SevenNet-0 (machine-learned potential) predicts that Sb substituting for Se (site 2 of 4) in In5Ga3Se4S4 (P1) (1 in 8) (remark: doubtful: it includes the strain energy of another functional's geometry) has a substitution energy E_sub of 1.34 eV.

DFT (r2SCAN) gives Sn_Sb (site 5 of 5) in triclinic AlGa₅PSb₅ (P1) (1 in 10) a substitution energy E_sub of 1.05 eV.

DFT (PBEsol) gives Ir_Mg in geikielite (magnesium titanium trioxide) (R3̄) (1 in 8) a substitution energy E_sub of 6.88 eV.

vdW-DF2 predicts that Sn_As (site 2 of 2) in orthorhombic ordered InP₀.₄As₀.₆ (F222) (1 in 9) has a substitution energy E_sub of 1.13 eV.

hybrid DFT (HSE06) gives Al_Ge (site 2 of 7) in monoclinic Ge₇SSe₃Te₃ (Cm) (1 in 28) (remark: doubtful: it includes the strain energy of another functional's geometry) a substitution energy E_sub of -0.20 eV.

DFT (r2SCAN) predicts that Fe substituting for Cr in Cr2Pd9Zn (P4/mmm) (1 in 8) (remark: not the ground state; doubtful: it includes the strain energy of another functional's geometry) has a substitution energy E_sub of -0.04 eV.

DFT (r2SCAN) gives Bi substituting for Ag in chalcopyrite AgInSe2 (I-42d) (1 in 8) a substitution energy E_sub of 2.32 eV.

DFT (r2SCAN) gives Zn substituting for Pt (site 4 of 4) in Pt9CuSn2 (P4/mmm) (1 in 18) a substitution energy E_sub of -0.99 eV.

hybrid DFT (HSE06) predicts that Ga substituting for In in Pd2InSb (P-6m2) (1 in 8) has a substitution energy E_sub of 0.06 eV.

hybrid DFT (HSE06) predicts that S_Po in tetragonal FrLiPo₂Zn (I4̄m2) (1 in 10) has a substitution energy E_sub of -0.71 eV.

MACE-MPA-0 (machine-learned potential) predicts that Cd_Ti in α2-trititanium aluminide (1 in 18) has a substitution energy E_sub of 0.72 eV.

r²SCAN+rVV10 predicts that Ni_Cu in orthorhombic CuSc₃ (Pnma) (1 in 8) has a substitution energy E_sub of -0.38 eV.

DFT (r2SCAN) predicts that Ti_Al in CsCl-type AlPd (1 in 16) (remark: doubtful) has a substitution energy E_sub of 0.76 eV.

DFT (r2SCAN) predicts that Nb_Ta in orthorhombic SiTaW (Pnma) (1 in 8) has a substitution energy E_sub of -0.17 eV.

DFT (LDA) predicts that Co_Rh in fcc elemental rhodium (1 in 27) (remark: doubtful: it includes the strain energy of another functional's geometry) has a substitution energy E_sub of 0.36 eV.

r²SCAN+rVV10 gives Fe_Mn in tetragonal CrMnPd₆ (P4/mmm) (1 in 4) a substitution energy E_sub of 0.87 eV.

AM05 predicts that Ir substituting for Fe (site 1 of 2) in FeSi2 (Cmce) (1 in 8) (remark: doubtful: it includes the strain energy of another functional's geometry) has a substitution energy E_sub of 0.47 eV.

PET-MAD-S 1.6 (machine-learned potential) predicts that Ir_Pt (site 3 of 4) in tetragonal Mg₂Pt₉Ru (P4/mmm) (1 in 18) has a substitution energy E_sub of 0.68 eV.

r²SCAN+rVV10 predicts that Ag_Rh in trigonal Cu₂Rh (P3̄m1) (1 in 9) has a substitution energy E_sub of 0.52 eV.

DFT (LDA) gives Pb substituting for Ga in Zr2InGa2 (P4/mbm) (1 in 12) (remark: doubtful: it includes the strain energy of another functional's geometry) a substitution energy E_sub of 2.00 eV.

hybrid DFT (HSE06) gives C_N in hexagonal Hf₄N₂SZn (P6̄m2) (1 in 8) (remark: doubtful: it includes the strain energy of another functional's geometry) a substitution energy E_sub of 0.72 eV.

r²SCAN+SOC predicts that W substituting for Ta in SrTa3O6 (R3m) (1 in 15) has a substitution energy E_sub of 2.24 eV.

DFT (PBEsol) gives Mn_Co (site 1 of 2) in monoclinic Co₂O₅Sr₂ (Cm) (1 in 8) a substitution energy E_sub of -2.25 eV.

DFT (r2SCAN) predicts that Cd_Ga (site 2 of 2) in tetragonal Ga₆MgZr (P4/mmm) (1 in 24) has a substitution energy E_sub of 0.38 eV.